Calculated properties

La6InBi [P4/mmm]
functional: DFT (r2SCAN)
bulk modulus: 40 GPa

Cr2FeC2 [Cmcm]
functional: DFT (r2SCAN)
bulk modulus: 199 GPa

C6H10 [P-1]
functional: r²SCAN+rVV10
bulk modulus: 11 GPa

Ag8Al2Sn [C2/m]
functional: DFT (r2SCAN)
bulk modulus: 99 GPa

LiBiPd2O4 [P4/nmm]
functional: DFT (r2SCAN)
bulk modulus: 84 GPa

ScHfZr2N [P4/mmm]
functional: DFT (r2SCAN)
bulk modulus: 131 GPa

ordered YZn2Ga0.5Al1.5 [P-4m2]
functional: DFT (r2SCAN)
bulk modulus: 85 GPa

CaCoP [P4/nmm]
functional: r²SCAN+rVV10
bulk modulus: 40 GPa

TiMnSi [Pnma]
functional: DFT (r2SCAN)
bulk modulus: 130 GPa

Rh4B3 [R-3m]
functional: DFT (r2SCAN)
bulk modulus: 269 GPa

ordered Ga0.2Al0.8 [R-3m]
functional: DFT (r2SCAN)
bulk modulus: 85 GPa

Ag2AuAsTe4 [P2/m]
functional: r²SCAN+rVV10
bulk modulus: 52 GPa

Ca2AuSi [R3m]
functional: r²SCAN+rVV10
bulk modulus: 32 GPa

Sc3Se2S [Immm]
functional: DFT (r2SCAN)
bulk modulus: 90 GPa

Mg3IrPt2In3 [P-62m]
functional: DFT (r2SCAN)
bulk modulus: 76 GPa

MgFeGe2O6 [C2/c]
functional: r²SCAN+U
bulk modulus: 132 GPa